## tetragonal Au1 Bi2 Y1 (P4/nmm, no. 129)
r²SCAN+rVV10 results
Fermi-level density of states: 0.33 per eV per atom

## cubic Be1 Ni1 (Pm3̄m, no. 221)
DFT-r2SCAN results
Fermi-level density of states: 0.53 per eV per atom

## monoclinic Ge2 Ru1 Zr2 (C2/m, no. 12)
DFT-r2SCAN results
Fermi-level density of states: 0.36 per eV per atom

## orthorhombic In6 Mg5 Pd1 (Immm, no. 71)
DFT-r2SCAN results
Fermi-level density of states: 0.37 per eV per atom

## tetragonal Ru1 V2 (I4/mmm, no. 139)
DFT-r2SCAN results
Fermi-level density of states: 0.67 per eV per atom

## monoclinic Bi1 Ru1 Sc4 (C2/c, no. 15)
DFT-r2SCAN results
Fermi-level density of states: 0.75 per eV per atom

## orthorhombic Ba6 Ge5 N2 (Pmmn, no. 59)
DFT-r2SCAN results
Fermi-level density of states: 0.19 per eV per atom

## hexagonal Au1 C2 Hf4 Si1 (P6̄m2, no. 187)
DFT-r2SCAN results
Fermi-level density of states: 0.42 per eV per atom

## rhombohedral In3 Se8 Ti1 Y3 (R3̄m, no. 166)
r²SCAN+rVV10 results
Fermi-level density of states: 0.071 per eV per atom

## orthorhombic B2 Co2 Rh1 Y1 (Cmmm, no. 65)
DFT-r2SCAN results
Fermi-level density of states: 0.26 per eV per atom

## tetragonal Ca1 Ni2 P1 Si1 (I4mm, no. 107)
DFT-r2SCAN results
Fermi-level density of states: 0.57 per eV per atom

## Zr4Nb2In3C3 (C2/c)
DFT-r2SCAN results
Fermi-level density of states: 0.41 per eV per atom

## tetragonal Ca1 Cu6 Ge2 (P4/mmm, no. 123)
DFT-r2SCAN results
Fermi-level density of states: 0.28 per eV per atom

## orthorhombic Ir2 Ru1 Sn7 (Fmm2, no. 42)
DFT-r2SCAN results
Fermi-level density of states: 0.29 per eV per atom

## CaRh4B4 (P42/n)
DFT-r2SCAN results
Fermi-level density of states: 0.38 per eV per atom

## Ba2Pd6SnB (R-3m)
DFT-r2SCAN results
Fermi-level density of states: 0.56 per eV per atom

## hexagonal B4 W1 (P6₃/mmc, no. 194)
DFT-r2SCAN results
Fermi-level density of states: 0.089 per eV per atom

## rhombohedral La3 Rh2 (R3̄c, no. 167)
DFT-r2SCAN results
Fermi-level density of states: 0.52 per eV per atom

## orthorhombic Bi1 Mg6 Pd2 (Immm, no. 71)
DFT-r2SCAN results
Fermi-level density of states: 0.36 per eV per atom

## Ni3B (I-4)
DFT-r2SCAN results
Fermi-level density of states: 0.67 per eV per atom

## Ca12Ni6Ga (Im-3)
DFT-r2SCAN results
Fermi-level density of states: 0.49 per eV per atom

## hexagonal Al3 Co1 Ge2 Mg3 (P6̄2m, no. 189)
DFT-r2SCAN results
Fermi-level density of states: 0.22 per eV per atom

## orthorhombic B7 Mo1 Y3 (Cmcm, no. 63)
DFT-r2SCAN results
Fermi-level density of states: 0.17 per eV per atom

## rock-salt PaAs
DFT-r2SCAN results
Fermi-level density of states: 0.82 per eV per atom

## orthorhombic Cu1 Ga2 Ni1 (Pnma, no. 62)
DFT-r2SCAN results
Fermi-level density of states: 0.27 per eV per atom

## SrPdZnSn2 (P4/nmm)
DFT-r2SCAN results
Fermi-level density of states: 0.36 per eV per atom

## hexagonal As4 Co6 Sc1 (P6̄m2, no. 187)
DFT-r2SCAN results
Fermi-level density of states: 0.40 per eV per atom

## monoclinic C6 Ta1 Zr5 (C2/m, no. 12)
DFT-r2SCAN results
Fermi-level density of states: 0.17 per eV per atom

## orthorhombic O6 Pd3 Y1 (Cmmm, no. 65)
DFT-r2SCAN results
Fermi-level density of states: 0.17 per eV per atom

## cubic Ir1 Mg2 Pd1 (Fm3̄m, no. 225)
DFT-r2SCAN results
Fermi-level density of states: 0.35 per eV per atom

## orthorhombic Ag1 Fe2 Sc8 (Imm2, no. 44)
DFT-r2SCAN results
Fermi-level density of states: 0.77 per eV per atom

## monoclinic Co2 Se3 Ti1 (P2₁/m, no. 11)
r²SCAN+rVV10 results
Fermi-level density of states: 0.31 per eV per atom